First-principles data

Formula & Space group & Functional & Energy of mixing from AgInS2 and AgInSe2 in the Pna21 structure [meV/atom] \\
\hline
triclinic In$_{4}$Ag$_{4}$Se$_{3}$S$_{5}$ & No. 1 & GGA-PBEsol & 3.024 \\